Calculated properties

[LDA] TlMnAlF6 [P312], O_F, substituted fraction x = 1/18: total spin magnetic moment of the cell = 14 μB, largest local spin magnetic moment μ_spin = 4.858 μB
[TASK] Ca2ZnCdP2 [P2/m]: theoretical VBM–CBM gap = 1.71 eV
[HISS] Mo3Ru2Ni [P-6m2], (11-20) facet, film thickness 6.8 Å: DOS within ~0.2 eV of EF = 0.525 states/eV per atom
[PET-MAD-S 1.6 (machine-learned potential)] La6Ag5Al [Cmmm]: polycrystalline shear modulus in the Voigt-Reuss-Hill approximation = 11.19 GPa, isotropic Young's modulus in the Voigt–Reuss–Hill (VRH) scheme = 31.34 GPa, νH = 0.400, polycrystalline longitudinal elastic wave velocity vl = 3.089 km s⁻¹, transverse sound velocity vt of the polycrystalline aggregate = 1.259 km s⁻¹, θD from the mean sound velocity = 140.7 K